Computed values

HSE06 hybrid DFT predicts that Ti5Ru3 [P4/mmm, tetragonal] has a density of states within about 0.2 eV of the Fermi level of 0.501 states/eV per atom.

DFT-LDA gives Ru4Al3Ge [Im-3m] a formation energy of -0.6 eV per atom.

AM05 predicts that Ga3AlAsP3 [Pmm2, orthorhombic] has a volume of 21 Å³ per atom.

HSE06 hybrid DFT predicts that Nb3HfCN3 [I4mm, tetragonal] has a formation energy of -1.1 eV per atom.

DFT (PBEsol) gives BaCaCu2P2 [P-3m1, trigonal] a volume of 20 Å³ per atom.

DFT (PBEsol) predicts that Sc2S2Te [P-3m1, trigonal] has a volume of 22 Å³ per atom.

GFN1-xTB (tight binding) predicts that CaPd7 [Fm-3m, cubic] has a volume of 15 Å³ per atom.

r2SCAN meta-GGA predicts that Ti3TaIr2 [Cmmm, orthorhombic] has a density of states within about 0.2 eV of the Fermi level of 0.511 states/eV per atom, a Drude plasma energy (mean over directions) of 3.963 eV and a resistivity times mean free path, ρλ (mean over directions) of 14.76 10⁻¹⁶ Ω m².

PBEsol+SOC predicts that CoZnSb [F-43m] has a density of states within about 0.2 eV of the Fermi level of 0.741 states/eV per atom.

HSE06 hybrid DFT gives LaCuAl3 [I4mm, tetragonal] (remark: without LO-TO splitting) a highest zone-center phonon frequency of 323 cm⁻¹.

DFT-LDA predicts that Hf3Rh2Cu [P4/mmm] has a density of states within about 0.4 eV of the Fermi level of 0.778 states/eV per atom.

DFT-LDA predicts that Nb5Ni [Cmmm] (at 10 GPa) has a density of states within about 0.2 eV of the Fermi level of 0.948 states/eV per atom.

DFT (PBEsol) predicts that ZrTi3Au4Al4 [C2/m] has a volume of 16 Å³ per atom.

DFT (PBEsol) predicts that ZnHfN2 [I-42d, tetragonal] has a volume of 13 Å³ per atom.

DFT-LDA predicts that TaCo2Cu [P4/mmm, tetragonal] has a lowest optical phonon at the zone centre (negative if imaginary) of 154.3 cm⁻¹.

DFT (PBEsol) gives Ba2SrCaCd [P4/mmm, tetragonal] an elastic constant C33 of 30.91 GPa, an elastic constant C44 of 5.32 GPa, a Drude plasma energy (mean over directions) of 2.021 eV, a Drude plasma energy (in the basal plane) of 2.072 eV, a Drude plasma energy (along c) of 1.915 eV and a resistivity times mean free path, ρλ (mean over directions) of 33.67 10⁻¹⁶ Ω m².